First-principles data

Crystal  Space group  Case  Functional  Remark  B_0 [GPa]
Ga6AlAsSb6  R3m  -  PET-OMAD-S (machine-learned potential)  -  50
HgZnSeTe  R3m  -  PET-OMat-S (machine-learned potential)  -  41
Mn2Ge4SeTe5  C2/m  -  SevenNet-0 (machine-learned potential)  not the ground state  42
FePt5Zn4  P4/mmm  -  MACE-MPA-0 (machine-learned potential)  -  182
Ti2Se  P63/mmc  on the lattice of Hf2Se  PET-MAD-S 1.6 (machine-learned potential)  -  62
Fe3RhSi4  R3  -  PBEsol  -  224
MoPt2-type VPt2  Immm  -  PBEsol  -  279
Ta4Pd  Fmmm  -  EAM (force field)  doubtful: it relaxed to a cell whose proportions differ from the given one's by over 8%  179